First-principles data

crystal  system  functional  remark  minimum Hf–O bond length [angstrom]  longest Hf-O bond distance [angstrom]  length of the Hf-F bond to the adsorbed species [angstrom]
HfO2(-111) (monoclinic, clean surface)  surface Hf atom (bonded to 6 O, and to F of the adsorbate; 1.2 Å below the adsorbate-free surface's top heavy atom; one of 3 alike) beside reacted MoF6 (split into F5Mo (on Hf and O) and F (on Hf)), coverage 0.76 × 10¹⁴ cm⁻²  r2SCAN+rVV10  other products may be lower  2.05  2.30  2.14